According to r2SCAN with HSE06 band edges, a Zn antisite on the Ge site in beta-NaFeO2-type ZnGeN2 has a zero phonon line (hole capture at charge -2) of 1.72 eV, a relaxation energy (hole capture at charge -2) of 0.22 eV, an emission peak if radiative (hole capture at charge -2) of 1.50 eV and an emission width at 300 K (hole capture at charge -2) of 0.25 eV.